Simulation summary

When the gas-phase DEA pathway from InCl(OH₂) to Cl plus an In(OH₂)⁻ ion consisting of weakly bound subunits is calculated with r²SCAN-D4//ωB97X-D3(BJ) (remark: not checked against measurements), the thermodynamic threshold energy at 0 K is 4.02 eV.
We ran B2GP-PLYP-D3(BJ)//ωB97X-D3(BJ) on the gas-phase ion-pair formation e⁻ + AlMe2(SiH3) → AlMe(SiH3)⁺ + CH3⁻ + e⁻ (remark: not checked against measurements) and found that its thermodynamic threshold energy at 0 K is 9.54 eV.